Calculated properties

PBEsol on HSE06 geometries predicts that In on Si's site in diamond cubic Si (Fd-3m) (charge 0, spin 1/2, about Cs symmetry, nucleus: Si with 3 Si at 2.33 to 2.35 Å and 1 In at 2.53 Å, 4.13 Å from the atom with the most spin, mean of 2 alike) (remark: the cell is far too small for this state; the isotropic part lacks core polarization) has an isotropic hyperfine constant a(²⁹Si) of -0.91 MHz and a b(²⁹Si) (A∥ = a + 2b) of -2.67 MHz.

DD-PBE0 on HSE06 geometries predicts that a pair made of the Si vacancy and a F interstitial in 4H-SiC (4H polytype, charge -2, spin 1/2, on the quasi-cubic site of Si, about Cs symmetry, nucleus: Si with 4 C at 1.86 to 1.89 Å, 4.55 Å from the atom with the most spin, mean of 2 alike) (remark: rough, as it's sensitive to the k-mesh; the isotropic part lacks core polarization) has an isotropic hyperfine constant a(²⁹Si) of -1.49 MHz and a b(²⁹Si) (A∥ = a + 2b) of -1.69 MHz.

DD-PBE0 on HSE06 geometries predicts that a pair made of a P-on-Si substitution and a F interstitial in α-quartz SiO2 (charge +1, spin 1/2, about C1 symmetry, nucleus: Si with 4 O at 1.62 to 1.88 Å and 1 F at 1.64 Å, 1.88 Å from the atom with the most spin) (remark: HSE06, which gave the structure, may spread the hole too far; the isotropic part lacks core polarization) has an isotropic hyperfine constant a(²⁹Si) of 13.9 MHz and a b(²⁹Si) (A∥ = a + 2b) of -0.47 MHz.

DD-PBE0 on HSE06 geometries gives a Ga-on-Si substitution in β-Si3N4 (charge 0, spin 1/2, about Cs symmetry, nucleus: Si with 4 N at 1.72 to 1.77 Å, 1.77 Å from the atom with the most spin, mean of 2 alike) (remark: the isotropic part lacks core polarization) an isotropic hyperfine constant a(²⁹Si) of 25.5 MHz and a b(²⁹Si) (A∥ = a + 2b) of 0.20 MHz.

PBEsol on HSE06 geometries predicts that the Si vacancy in sinoite (Si2N2O) (charge +1, spin 1/2, about C1 symmetry, nucleus: Si with 1 O at 1.62 Å and 3 N at 1.72 to 1.73 Å, 3.42 Å from the atom with the most spin) (remark: the state is in doubt; the isotropic part lacks core polarization) has an isotropic hyperfine constant a(²⁹Si) of 8.52 MHz and a b(²⁹Si) (A∥ = a + 2b) of -0.28 MHz.